Task: estimate the rev-vdW-DF2 result for the reaction Ni(PF3)* → Ni* + PF3* on Si-terminated NiSi2(111) (remark: this method missed its lab check).
Answer: reaction barrier measured from the adsorbed reactant 1.18 eV

Task: estimate the RPBE//r2SCAN+rVV10 result for the etch step *GaCl + Cl2(g) → *GaCl-Cl + Cl (on 1 N) (Cl2 splitting its Cl-Cl bond; once the site has reacted with 1 Cl2) on clean (10-10) surface of GaN (lateral cell area of 0.99 nm²) (remark: not checked against measurements; a barrierless path may exist; a higher saddle may lie on the way; a lower path may exist; other bonds change too; the product is barely a minimum; the product isn't quite the equation's; the saddle covers only a later part of the step; the saddle covers only part of the step).
Answer: activation energy of the reverse reaction 0.03 eV

Task: estimate the HSE06 on r2SCAN geometries result for the 24 In atoms in low-density a-InGaZnO<sub>4</sub> model with ρ = 5.24 g·cm⁻³ (no defects, quench #2) (remark: such values missed their lab check, which had only other elements; a learned potential made the glass).
Answer: site-averaged absolute value of C_Q for ¹¹⁵In (all In sites) 221 MHz, mean absolute ¹¹⁵In C_Q of the 3 InO4 sites 327 MHz, mean absolute ¹¹⁵In C_Q of the 13 InO5 sites 234 MHz and mean absolute ¹¹⁵In C_Q of the 7 InO6 sites 154 MHz

Q: What does r2SCAN ΔSCF on r2SCAN+rVV10 geometries give for an O atom (bonded to H and C, and to Al of the surface) of intact adsorbed MeOH on a-Al<sub>2</sub>O<sub>3</sub> (7.2 OH/nm²) (surface coverage 0.90 nm⁻²) (remark: one small patch, and a learned potential made the glass; the surface is metastable, as it has a lower form)?
A: The O 1s core-electron binding energy (CEBE) from the adsorbate-free substrate's vacuum level on a scale anchored to one measured line is 539.91 eV, the O 1s CLS relative to the substrate component is 3.88 eV, the initial-state component of the O 1s binding energy shift with respect to the substrate line is 2.79 eV and the core-hole screening contribution to the O 1s BE shift relative to the substrate signal is 1.09 eV.

Task: estimate the harmonic transition-state theory on rev-vdW-DF2 result for the dissociation of MoO(N(CH<sub>3</sub>)<sub>2</sub>)* into Mo(N(CH<sub>3</sub>)<sub>2</sub>)* and O* on the Mo(111) surface (remark: this method missed its lab check on barriers).
Answer: log10(k<sub>1</sub>/s⁻¹), forward step, T = 200 °C 3.3, log10(k<sub>1</sub>/s⁻¹), forward step, T = 300 °C 5.0, log10(k<sub>1</sub>/s⁻¹), forward step, T = 400 °C 6.2 and log10 of the reverse reaction rate per site in s⁻¹ at unit coverages and 300 °C 7.2

Q: What does one-shot HSE06 on r2SCAN+rVV10 orbitals and geometries give for an unsupported w-ZnO(10-10) film (P6_3mc, 4 cation layers) (nothing adsorbed on either face) (remark: not checked against measurements)?
A: The surface energy (mean of both faces) is 1.01 J/m^2 and the ΔE vs. bulk WZ (P63mc) is 264.2 meV per cation.

Task: estimate the CCSD(T)//ωB97X-D3(BJ) result for the gas-phase dissociation SnMe(SiH3) → SnMe + SiH3 (remark: not checked against measurements).
Answer: dissociation energy at 0 K 2.18 eV

Q: What does ωB97M-V//ωB97X-D3(BJ) give for the gas-phase dissociative ionization e⁻ + Si(vinyl)Cl3 → SiCl3⁺ + C2H3 + 2 e⁻ (remark: not checked against measurements)?
A: The thermochemical threshold at 0 K is 12.11 eV.

Q: What does DFT (r2SCAN) give for C at an interstitial site (C<sub>i</sub>) in α-quartz silica (charge state +2) (remark: such values missed their lab check; metastable, as the same atoms form a lower defect)?
A: The O 1s XPS binding energy shift from the pristine host (initial-state approximation, one atom 1.7 Å away from the defect center) is 4.17 eV, the O 1s XPS binding energy shift from the pristine host (initial-state approximation, one atom 1.9 Å away from the defect center) is 2.54 eV, the O 1s binding energy shift from the defect-free crystal in the initial-state approximation, for one atom 2.0 Å from the defect centre (lower value of 2 site types at this distance) is 2.56 eV, the initial-state O 1s core-level binding energy shift relative to the pristine crystal for an atom 2.0 Å from the defect center (higher value of 2 inequivalent site types at that distance) is 4.36 eV, the O 1s XPS binding energy shift from the pristine host (initial-state approximation, one atom 2.6 Å away from the defect center) is 4.29 eV and the O 1s XPS binding energy shift from the pristine host (initial-state approximation, one atom 3.1 Å away from the defect center) is 2.20 eV.

Q: What does rev-vdW-DF2 give for a substitutional Mo impurity at a lattice site 3.7 Å beneath the (100) surface of Rh (remark: this method missed its lab check on pure metals)?
A: The formation energy of substitutional Mo on the Rh site (referenced to the elemental solids) is -0.82 eV.

Task: estimate the LC-ωPBE-D3(BJ)/SMD//B3LYP-D4 result for Si-O bond breaking by HF<sub>2</sub>⁻(aq) in SiO<sub>2</sub> modeled as a SiF<sub>3</sub>-OSiH<sub>3</sub> cluster (3 additional explicit H₂O, etchant at 1 mol L⁻¹, associative reaction path) (remark: this method missed its lab check).
Answer: ΔG<sub>RC</sub> relative to isolated reactants (T = 25 °C) 30.7 kJ/mol, G(first intermediate, adduct) − G(separated reactants) at 25 °C -16.5 kJ/mol, ΔG‡ of TS2 measured from the separated reactants at 25 °C (Si–F formation with 2 H transfers) 6.8 kJ/mol, ΔG(separated reactants → adduct Int2) at 25 °C -24.5 kJ/mol, G(INT3, adduct) − G(separated reactants) at 25 °C -33.2 kJ/mol and ΔG(isolated reactants → Si–O cleavage TS4) at 25 °C -5.5 kJ/mol

Q: What does hybrid DFT (HSE06) give for P replacing Si (P<sub>Si</sub>) in hafnon (hafnium silicate) (ground-state configuration in each charge state) (remark: not checked against measurements)?
A: The relaxation volume (charge state +1, electron reservoir at the VBM) is -1.7 Å³, the relaxation volume of the defect with charge +1, electron chemical potential at the CBM is 2.3 Å³, the dΔE_f/dε for (001) in-plane biaxial strain (positive in tension), q = +1, ε<sub>F</sub> = 0 at the VBM is -4 meV/% and the rate of change of formation energy with axial tensile strain, stress applied along [100] only, charge +1, electron chemical potential at the valence band maximum is -2 meV/%.

Task: estimate the r2SCAN+rVV10 result for anatase TiO2 with 1 Ge for Ti in 16 formula units (stress-free, space group P-4m2, the ideal anatase cell's axes a ≤ b) (remark: this method missed its lab check).
Answer: wavenumber of the soft transverse optical phonon polarised along a 254 cm^-1, soft-mode frequency ω<sub>s</sub> in the b direction 254 cm^-1, c-axis soft-mode frequency 336 cm^-1, fraction of the a-axis ionic permittivity due to the soft mode 0.64, soft-mode fraction of the ionic dielectric constant along b 0.64 and fractional soft-mode contribution to ε<sub>ion</sub> along c 0.20

Q: What does DFT (r2SCAN) give for Sn on Hf's site next to interstitial F in monoclinic HfO2 [P21/c] (charge -3)?
A: The Q_O (Bader, single atom at r = 2.0 Å from the defect centre) is -1.28 e, the Q_O (Bader, single atom at r = 2.1 Å from the defect centre) is -1.27 e, the Q_O (Bader, single atom at r = 2.7 Å from the defect centre) is -1.29 e, the Q_Hf (Bader, single atom at r = 2.7 Å from the defect centre) is 2.64 e, the Q_O (Bader, single atom at r = 2.8 Å from the defect centre) is -1.33 e and the Q_O (Bader, single atom at r = 2.9 Å from the defect centre) is -1.30 e.

Q: What does HSE06 on r2SCAN+rVV10 geometries give for monoclinic (P21/c) HfO2 with Se on 6.25% of the anion sites (stress-free, Hf32O60Se4 cell) (remark: not checked against measurements)?
A: The computed VBM–CBM gap (counting any defect levels) is 4.23 eV.

Task: estimate the B3LYP-D4/C-PCM result for the second intermediate in the aqueous cleavage of the Si-N bond of Si(OH)2F-NHSiH3 (a cluster model of silicon nitride) by HF (3 further explicit waters, etchant at 1 mol/L, associative path; at this point: adduct).
Answer: internuclear distance of the scissile Si–N bond to the leaving group 1.985 angstrom

Q: What does transition-state theory on r2SCAN+rVV10 give for a single Ne atom on free-standing single-layer 1H-MoS<sub>2</sub> with a monovacancy in the upper S plane (remark: not checked against measurements; rough, by a factor of ten or more; no tunnelling)?
A: The log10 of the permeation rate per pore in s⁻¹ from the gas at 1 bar and 25 °C is -132.0, the log10 of the pre-exponential factor in s⁻¹ for permeation per pore from the gas at 1 bar and 25 °C is 5.3, the log10 of the permeation rate per pore in s⁻¹ from the gas at 1 bar and 400 °C is -55.2 and the log10 of the pre-exponential factor in s⁻¹ for permeation per pore from the gas at 1 bar and 400 °C is 5.6.

Task: estimate the DFT (r2SCAN) result for V_O in an W(110)/a-HfO<sub>2</sub>/W(110) stack with 6.2 extra O atoms per nm² (in a-HfO<sub>2</sub>, 5.7 Å from the outermost atomic plane of the electrode at interface 1, coordinated by 4 Hf, 8.8×10¹³ cm⁻²) (remark: one site in one model; includes another atom's leaving its site).
Answer: number of electrons transferred from the defect to the electrode (Bader) 0.80 and shortest Hf···Hf distance across the vacancy site 3.68 angstrom

Task: estimate the RPBE on rescaled r2SCAN geometries result for H trapped at a vacancy of Al in IrAl [Pm-3m] (H next to 2 Ir, including the vacancy's formation, H taken from H2 gas, removed Al referred to the pure element) (remark: not checked against measurements; the real crystal is probably full of vacancies, unlike this ideal one).
Answer: solution energy without ZPE correction 2.05 eV and energy of dissolution (r2SCAN ZPVE included) 2.10 eV

Task: estimate the r2SCAN+rVV10 result for the band of the skeletal bend at Mo bonded to Cl, two O and Si (mixed with the motion of the slab's own bonds; Mo-Cl stretch of Cl bonded to Mo; one mode per cell) at the reacting site after the step Si-H* + MoO2Cl2 → Si-MoO2Cl* + HCl on H-terminated Si(111) (one H per surface Si atom) (lateral cell size 1.2 nm²) (remark: the product may have lower forms; less sure, as it couples to atoms that were held).
Answer: relative contribution of the named vibration to the band 57 %

Task: estimate the hybrid DFT (HSE06) result for interstitial B (B<sub>i</sub>) diffusion in monoclinic gallium oxide (path: the lowest for long-range travel along one line, charge +3) (remark: a rival form or path lies close; not checked against measurements).
Answer: lowest principal value of the elastic dipole difference, saddle point minus orientation-averaged ground state (positive = expansive) -6.3 eV, second-largest eigenvalue of the migration dipole tensor P<sub>sad</sub> − ⟨P<sub>gs</sub>⟩, ground state averaged over its orientations, positive sign for dilation 1.7 eV and largest eigenvalue of ΔP<sub>ij</sub> = P<sub>ij</sub>(saddle) − ⟨P<sub>ij</sub>(ground state)⟩ averaged over orientations (positive for lattice expansion) 4.5 eV

Task: estimate the RPBE on rescaled rev-vdW-DF2 geometries result for Ni/Si-terminated NiSi(111) with one Ni atom 0.5 Å below the surface replaced by Zn (indexed with b < a < c) (remark: the same calculation in rev-vdW-DF2 missed its lab check on pure metals).
Answer: incorporation energy of Zn in place of Ni with respect to crystalline Zn and ferromagnetic crystalline Ni 0.66 eV and segregation energy ΔE<sub>seg</sub> referenced to a like site 4.0 Å beneath the surface (negative values favour this site) -1.33 eV

Q: What does hybrid DFT (HSE06) give for Sr and Hf co-doped wurtzite AlN (25% and 25% of cation sites, respectively) (0 GPa, Al<sub>24</sub>Sr<sub>12</sub>Hf<sub>12</sub>N<sub>48</sub> quasirandom supercell, single configuration, one polar domain) (remark: the same calculation in r2SCAN+rVV10 missed its lab check)?
A: The piezo coefficient d33 is 20.0 pm/V, the piezo coefficient d31 is -7.5 pm/V, the piezo coefficient d15 is -4.4 pm/V and the piezoelectric strain coefficient d33,f of a laterally clamped film, along c is 10.50 pm/V.

Q: What does PBEsol on r2SCAN geometries give for an O vacancy (2.1 Å into the amorphous HfO2 from the electrode's outer plane; nearest its centre are O at 2.3 Å, Ti at 2.4 Å and O at 2.5 Å) in a stack of amorphous HfO<sub>2</sub> sandwiched between TiN(001) electrodes with 5.2 additional O atoms/nm² (remark: atoms' shifts narrowly missed their lab check; one small model of the interface; the stack has a lower, rebuilt form)?
A: The defect-induced initial-state ΔE<sub>B</sub>(O 1s) for one atom at a distance of 2.3 Å from the defect center is 0.23 eV, the defect-induced initial-state ΔE<sub>B</sub>(Ti 2p) for one atom at a distance of 2.4 Å from the defect center is -0.05 eV, the defect-induced initial-state ΔE<sub>B</sub>(O 1s) for one atom at a distance of 2.5 Å from the defect center is 0.24 eV, the defect-induced initial-state ΔE<sub>B</sub>(Hf 4f) for one atom at a distance of 2.5 Å from the defect center is -0.07 eV, the defect-induced initial-state ΔE<sub>B</sub>(N 1s) for one atom at a distance of 2.8 Å from the defect center is 0.21 eV and the defect-induced initial-state ΔE<sub>B</sub>(O 1s) for one atom at a distance of 2.9 Å from the defect center is 0.09 eV.